DFT results

[r2SCAN meta-GGA] nickel monosilicide in Pnma, MnP-type, b < a < c, (100)[010] shear, all other stress components relaxed: lowest phonon frequency (over a small supercell's wavevectors without the translations, negative if imaginary, at 10.5% shear strain) = 3.39 THz
[optB88-vdW//r2SCAN+rVV10] bare ruthenium(0001), reaction HfCl4 → HfCl3* + Cl* at a full inhibitor layer of ethanol (bound by EtOH → C2H5O* + ½ H2; 5.7 per nm²), surface cell area 1.57 nm² (remark: not checked against measurements; a higher saddle may lie on the way; from a constrained structure, not a true saddle; the inhibitors move aside, over an unknown barrier; the top may be a constrained point on the way into the layer): transition-state energy (relative to the separated reactants) = 0.04 eV, shift of the transition-state energy by the inhibitor (inhibited less uninhibited surface, each at its best site) = 2.29 eV
[ωB97M-V/SMD//B3LYP-D4] H3O⁺-assisted hydrolysis of Zr(OH)2F–OZr(OH)3 (a cluster mimicking ZrO2) at the Zr–O bond in water, 3 extra explicit H2O, [etchant] = 1 M, hydrolysis pathway (remark: this method missed its lab check; the metal has fewer neighbors than in many solids, so may react far more easily than its film; the metal may hold too few waters; ωB97M-V's barriers on metals are below measured ones; forms with a further bridge, which can be much lower, were left out): Gibbs energy barrier at 25 °C (largest rise from the reactants or any minimum reached first) = 61.0 kJ/mol, log10 of the Eyring rate per bond in s⁻¹ (25 °C, 1 mol/L of etchant) = 2.1
[ωB97M-V/C-PCM//B3LYP-D4] hydrolysis of the Si–Si bond in the SiGe cluster model SiH2(OH)-Si(GeH3)3 in aqueous solution, neat H₂O, 3 added explicit H₂O, associative route other than the lowest-lying one located (remark: this method missed its lab check): Gibbs energy barrier at 25 °C (largest rise from the reactants or any minimum reached first) = 104.9 kJ/mol
[LAK on r2SCAN geometries] non-crystalline In–Ga–Zn oxide with [In]:[Ga]:[Zn] = 1:1:2, O atom (bonded to 1 In, 1 Ga and 2 Zn at 1.89 to 2.15 Å), quenched sample no. 5, free of defects (remark: such values missed their lab check; a learned potential made the glass): quadrupole coupling C_Q of ¹⁷O = -2.95 MHz
[ωB97M-V//ωB97X-D3(BJ)] gaseous CoI(CO), name: carbonyliodocobalt (remark: not checked against measurements; unsure, as CCSD(T) disagrees; spin-contaminated): adiabatic electron affinity = 1.72 eV
[r2SCAN+rVV10] β-Si3N4(10-10) surface terminated with 4.5 NH2 and 4.5 NH per nm², band of the rock of NH2 bonded to Si (6 modes per cell), 1.3 nm² surface cell (remark: not checked against measurements): infrared intensity (per cell, field normal to the surface) = 2.9 km/mol
[r2SCAN+rVV10 with HSE06 band edges] arsenic(III) selenide in C2/m, copper-on-arsenic substitution, at the 4i position with 6 Se nearest neighbours, average bond length 2.68 Å, under the growth conditions giving the lowest formation energy, Δμ(Cu) = -0.33 eV, Δμ(As) = -0.22 eV vs. the elemental references (remark: a lower state may be missing; not checked against measurements): formation energy with Fermi level at valence band top (charge -3) = 2.87 eV, formation energy with Fermi level at valence band top (charge -4) = 3.50 eV
[transition-state theory on HSE06-D3(BJ)//r2SCAN+rVV10] a-Ta2O5 with a surface OH coverage of 4.7 per nm², tetrakis(dimethylamido)hafnium adsorbed on a full inhibitor layer of butylphosphonic acid (bound by BuPO3H2 + OH* → PC4H10O3* + H2O; 4.7 per nm²), less one molecule per cell,, surface cell area 1.27 nm² (remark: not checked against measurements; one patch of a glass that a learned potential made; the reference layer relaxed to a lower form; the slab has a lower form; with estimated vibrations): Arrhenius activation energy of molecular desorption (250 °C) = 0.77 eV, log10 of the rate constant of molecular desorption in s⁻¹ (150 °C) = 9.9, log10 of the rate constant of molecular desorption in s⁻¹ (250 °C) = 11.7, log10 of the rate constant of molecular desorption in s⁻¹ (350 °C) = 12.8
[optB88-vdW//r2SCAN+rVV10] amorphous SiO2 with a methylated surface, used as a model of SiOCH, having 2.8 Si-CH3 and 1.4 OH per square nanometer, reaction Hhfac → hfac* + H* (by O-H scission, opening one of the surface's Si-O bonds; Hhfac = hexafluoroacetylacetone (enol)), surface cell area 1.45 nm² (remark: not checked against measurements; one patch of a glass that a learned potential made; the slab may have a lower form): reaction energy (from the separated reactants to the adsorbed products) = -0.02 eV
[r2SCAN-D4//PBE0-D3(BJ)] gas-phase reaction WF5 → WF4 + F: reaction enthalpy at 298 K = 470.1 kJ/mol
[rev-vdW-DF2] atomic P adsorbed on Al-terminated Al3Ti(110): shortest bond from adsorbate P to surface Al = 2.33 Å, shortest bond from adsorbate P to surface Ti = 2.48 Å
[r2SCAN on rescaled PBEsol geometries] cobalt monoaluminide in Pm-3m, unsupported nanowire of diameter 1.26 nm with its axis along [111], made, 54 atoms per unit cell, composition Al27Co27 (remark: this method missed its lab check on elements' work functions): work function = 4.72 eV
[r2SCAN with semicore states] non-crystalline In–Ga–Zn oxide with [In]:[Ga]:[Zn] = 1:2:1, O atom (bonded to 1 In, 1 Ga and 1 Zn at 1.83 to 2.16 Å), quenched sample no. 2, free of defects (remark: such values missed their lab check; a learned potential made the glass): quadrupole coupling C_Q of ¹⁷O = 4.48 MHz
[HSE06 on r2SCAN geometries] a-InGaZnO4 at a low density of 5.53 g/cm³, O atom (bonded to 2 In and 1 Ga; 3.71 Å from the defect) at interstitial H (charge -1; as a hydroxyl; nearest metals In at 2.5 Å, In at 2.7 Å, Zn at 2.7 Å, In at 2.7 Å and In at 2.9 Å) (remark: such values missed their lab check; a learned potential made the glass; metals trap two of the electrons, and in HSE06 such forms are almost never as stable as charge +1; includes a lasting rearrangement of the glass): quadrupole coupling C_Q of ¹⁷O = 5.99 MHz
[r2SCAN meta-GGA] GaAs in F-43m, ordered alloy with Be on 1 of 8 Ga sites, neutral Ga7BeAs8 cell of symmetry F-43m, in tension along [111], other stresses relaxed: distance between the Be-As neighbours that the load stretches most (at 12.5% tensile strain) = 2.655 Å, distance between the Be-As neighbours that the load stretches most (at 13.1% tensile strain) = 2.752 Å, distance between the Be-As neighbours that the load stretches most (at 13.7% tensile strain) = 2.840 Å, distance between the Be-As neighbours that the load stretches most (at 15% tensile strain) = 3.040 Å, distance between the Be-As neighbours that the load stretches most (at 17.5% tensile strain) = 3.403 Å
[HSE06 on r2SCAN+rVV10 geometries] layered hexagonal (held flat) AlN with Y on 16.7% of the cation sites, clamped to the wurtzite phase's (0001) plane at 0% biaxial strain, one quasi-random Al40Y8N48 cell (remark: this method missed its lab check): computed band gap (counting any defect levels) = 3.3 eV
[HSE06 ΔSCF on r2SCAN+rVV10 geometries] Cl/Si(100)-(2×1) (1 ML, one Cl per dimer atom), C atom (in CF2; bonded to 2 F, and to 2 Si of the surface) of reacted CF2 (inserted into a surface Si-Si bond), at a coverage of 0.85/nm² (remark: other products may be lower): core-level C 1s binding energy (from the vacuum level of the adsorbate-free surface, calibrated to one measured line) = 293.09 eV
[r2SCAN+rVV10] a shorted capacitor of polar (Pca21) Hf0.5Zr0.5O2 (001) between Mo-ended MoN(0001) electrodes, 8 cation planes thick, ordered alloy, NiAs-type MoN strained to fit the film, abrupt single-domain model, polarization counted from cubic fluorite (remark: the same calculation in HSE06 missed its lab check; the electrode is strained by up to 8.1%): electron barrier (interface that the polarization points away from) = 1.35 eV, electron barrier (interface that the polarization points toward) = 2.10 eV, hole barrier (interface that the polarization points away from) = 3.26 eV, hole barrier (interface that the polarization points toward) = 2.52 eV
[r2SCAN+rVV10//rev-vdW-DF2] RhHCl2 adsorbate on the Al/Rh-terminated RhAl(110) facet (remark: the same calculation in rev-vdW-DF2 missed its lab check): formation energy (against Rh(s), HCl(g) and H2(g)) = -2.13 eV
[r2SCAN meta-GGA] As substituting for Si at the coincidence interface of tetragonal MoSi2(110) with β-Si3N4(0001), 1 solute per 0.53 nm², 3:1 surface unit cell match, twist angle 29.9°, Si3N4 strain 3.1% and 2.8% (remark: not checked against measurements; an idealized interface, with no sites tried inside the Si3N4; the fracture surfaces are metastable): free-surface segregation energy from a substitutional site in bulk MoSi2 (negative if bound) (solute on the MoSi2 fracture surface) = -0.86 eV
[DD-PBE0 on r2SCAN geometries] an extra Cu atom in amorphous MgAl2O4, charge 0, mean over cells (remark: not checked against measurements; a learned potential made the glass; charge or spin leaves the guest in some cells; an electronic state is unsure): barrier to migrate 10 Å from its lowest site = 1.89 eV
[a collision-limit estimate on CCSD(T)//PBE0-D3(BJ)] the gas-phase reaction CuCl(OH2) → CuCl + H2O (remark: not checked against measurements): log10 of an upper bound on the high-pressure rate constant in s⁻¹ (200 °C) = 2.6, log10 of an upper bound on the high-pressure rate constant in s⁻¹ (300 °C) = 5.0, log10 of an upper bound on the high-pressure rate constant in s⁻¹ (400 °C) = 6.6
[DFT-LDA] ZrO2:Al (6.25 cat%) in the monoclinic P21/c phase with compensating V_O on 1.56% of sites, unstressed, disorder represented by a single Zr30Al2O63 quasirandom cell (remark: not checked against measurements): mean optical permittivity = 5.16
[dielectric-dependent range-separated hybrid r2SCAN] substitutional Ta on the Hf site in freestanding 1T-HfS2 monolayer (remark: depends on the cell's size; a charge is only barely stable; such values missed their lab check): transition level above valence band (-1/-2) = 3.00 eV, transition level below conduction band (-1/-2) = 0.05 eV, transition level relative to the vacuum level (-1/-2) = -4.49 eV
[optB88-vdW//rev-vdW-DF2] MoF6 + SiCl3 → MoF5 + SiCl3F reaction with all species adsorbed on the Si-terminated (112) surface of the tetragonal phase of MoSi2 (remark: the same calculation in rev-vdW-DF2 missed its lab check; the path may rise further; only an estimate, as no saddle converged; further bonds break past the saddle): activation barrier from the separately adsorbed reactants = 0.64 eV
[LC-ωPBE + transition-state theory with a kT/h prefactor] Ge dangling bond backed by two Si and one Ge near the interface of SiO2 on relaxed Si0.75Ge0.25(001), 1.4 Å into the Si0.75Ge0.25 from interface 1, total charge 0, reaction: Ge• + H2 → Ge-H + H (remark: one path at one site in one model; the released atom ends up bonded, not free; an end point may not be fully relaxed; the reactants have a lower arrangement; the same calculation in HSE06 missed its lab check): log10 of the zero-point-corrected forward rate per second (at 125 °C) = -0.8, log10 of the zero-point-corrected forward rate per second (at 400 °C) = 5.0
[r2SCAN meta-GGA] Gd–Ti co-doped polar o-phase Hf0.5Zr0.5O2 (Pca2_1) with Gd on 12.5% and Ti on 6.25% of cation sites, compensated by vacancies on 3.12% of O sites, unstressed, disorder represented by a single Hf13Zr13Gd4Ti2O62 quasirandom cell (remark: not checked against measurements; the polar phase is strongly distorted): lattice constant a = 5.239 Å, lattice constant b = 5.111 Å, lattice constant c = 5.119 Å
[PBE0-D3(BJ)] gas-phase reaction Al(C2H5)2Cp → AlH(C2H5)Cp + C2H4 (remark: the same calculation in ωB97M-V missed its lab check on main-group barriers): activation enthalpy at 298 K (one step) = 154.1 kJ/mol, activation entropy at 298 K and 1 bar (one step) = -12 J/(mol K)
[r2SCAN+rVV10] BPSG (Si28B6P4O75 model, Si:B:P = 14:3:2), one CH4 molecule, TS geometry, bottleneck site of one supercell, within a ring formed by 5 Si, 2 B and 7 O atoms, centred 1.98 Å from the closest atom of the undistorted network, shortest contact H···O = 2.03 Å (remark: the glass is a bond-switching model; bonds of the glass change; counted from a lower form of the glass): harmonic wavenumber of the guest with the glass held still (7th highest mode) = 1370 cm-1, harmonic wavenumber of the guest with the glass held still (8th highest mode) = 1360 cm-1, harmonic wavenumber of the guest with the glass held still (9th highest mode) = 1320 cm-1, harmonic wavenumber of the guest with the glass held still (10th highest mode) = 530 cm-1, harmonic wavenumber of the guest with the glass held still (11th highest mode) = 450 cm-1, harmonic wavenumber of the guest with the glass held still (12th highest mode) = 420 cm-1
[r2SCAN+rVV10//rev-vdW-DF2] NiCp2 adsorbed on Si-terminated NiSi2(111) (remark: the same calculation in rev-vdW-DF2 missed its lab check): adsorption energy (negative if bound) = -1.02 eV, formation energy (against Ni(s), CH4(g) and H2(g)) = 13.04 eV
[r2SCAN meta-GGA] an O vacancy near the interface of amorphous HfO2 on amorphous InGaZn4O7, 0.6 Å into the amorphous InGaZn4O7 from interface 1, at a site bonded to 1 Ga + 1 Hf + 1 Zn (remark: one site in one model; one charge is only metastable; the glass itself may hold the carrier; not converged with the cell's size; the same calculation in HSE06 missed its lab check): transition level above valence band of amorphous InGaZn4O7 (+1/0) = 1.64 eV